First-principles data

formula  symmetry  case  theory  off-centre shift of sodium relative to the lattice site [Å]
zinc-blende InP  F-43m  Na on In's site, charge -2  DFT (r2SCAN)  0.00